| crystal | symmetry | case | experiment | theory | result |
|---|---|---|---|---|---|
| Rb3ClIBr | Imm2 | - | - | DFT (PBEsol) | static dielectric constant 6.5 |
| HfSi3C4 | P-4m2 | on the lattice of TiSi3C4 | - | DFT (PBEsol) | lowest optical phonon at the zone centre (negative if imaginary) 109.2 cm⁻¹ |
| ZnInF6 | R-3 | +1.8% shear strain between [0001] and [1-100] | - | DFT (r2SCAN) | density of states within about 0.2 eV of the Fermi level 0.857 states/eV per atom; energy relative to the unstrained cell 0.546 meV/atom; shear stress 0.714 GPa |
| CuAu-ordered copper aluminium disulphide | - | at 9 GPa | CuAlS2 (chalcopyrite, I-42d) at ambient pressure: band gap 3.5 eV (298 K) | WC | computed band gap 1.67 eV |